{"formula": "MgCdPd3Si", "sg": "R3m", "case": "uniaxial [1-100] strain of +0.8%", "xc": "GGA-PBEsol", "volume [Å³ per atom]": 16}
{"formula": "TaVSi2", "sg": "P2/m", "xc": "GGA-PBEsol", "theoretical band gap [eV]": 0.0}
{"formula": "TaVWSi6", "sg": "Fmm2", "xc": "r²SCAN", "density [g/cm³]": 7.962, "mean distance to the nearest neighbour [Å]": 2.587, "lattice constant a [Å]": 4.542, "lattice constant b [Å]": 7.899, "lattice constant c [Å]": 13.58, "mean distance from the V site to its 10 nearest neighbours [Å]": 2.611}
{"formula": "NaAgTe", "sg": "Cmme", "xc": "GGA-PBEsol", "mean electron effective mass [electron masses]": 0.39}
{"formula": "MoW3N2", "sg": "Pmm2", "xc": "SevenNet-0 (machine-learned potential)", "highest zone-centre vibration of the computed cell [cm⁻¹]": 577.5, "energy of mixing from Mo2N and W2N in the Pmmn structure [meV/atom]": 13.27}
{"formula": "Ti6GaAs2", "sg": "P-62m", "xc": "GGA-PBEsol", "bulk modulus [GPa]": 144}
{"formula": "W3MoS2Se6", "sg": "P3m1", "case": "-0.75% biaxial strain in the (0001) plane", "xc": "rVV10", "remark": "without LO-TO splitting", "highest zone-center phonon frequency [cm⁻¹]": 402}
{"formula": "MgCd2Sc6Zn3", "sg": "Cmmm", "xc": "r²SCAN", "density [g/cm³]": 4.876, "mean distance to the nearest neighbour [Å]": 2.919, "lattice constant a [Å]": 4.798, "lattice constant b [Å]": 14.40, "lattice constant c [Å]": 7.047, "mean distance from Mg to its 14 nearest neighbours [Å]": 3.217}
{"formula": "ScCdNi4", "sg": "F-43m", "xc": "optB88-vdW", "remark": "doubtful: it includes the strain energy of another functional's geometry", "formation energy [eV per atom]": -0.4}
{"formula": "TaCuGe", "sg": "P4/nmm", "xc": "SevenNet-l3i5 (machine-learned potential)", "formation energy [eV per atom]": -0.2}
{"formula": "Ba4SrAu2O8", "sg": "I4/mmm", "xc": "r²SCAN+D4", "formation energy [eV per atom]": -2.1}
{"formula": "Zr2S3Te", "sg": "Pm", "xc": "r²SCAN", "remark": "doubtful: it includes the strain energy of another functional's geometry", "formation energy [eV per atom]": -1.6}
{"formula": "CdHgZn2Te3Se", "sg": "Cm", "xc": "r²SCAN+D4", "remark": "doubtful: it includes the strain energy of another functional's geometry", "formation energy [eV per atom]": -0.5}
{"formula": "CaAl2C2", "sg": "P-3m1", "xc": "PET-MAD-S 1.6 (machine-learned potential)", "volume [Å³ per atom]": 13}
{"formula": "AlVO4", "sg": "F-43m", "xc": "r²SCAN-L", "mean electron effective mass [electron masses]": 3.59}
{"formula": "Cd2MgHg2ZnS6", "sg": "Cm", "case": "(001) in-plane biaxial strain of -1%", "xc": "r²SCAN", "lattice constant a [Å]": 14.98, "lattice constant b [Å]": 4.038, "lattice constant c [Å]": 9.812, "density [g/cm³]": 5.264, "mean distance to the nearest neighbour [Å]": 2.448, "shortest distance from Hg to its first shell of neighbours [Å]": 2.523}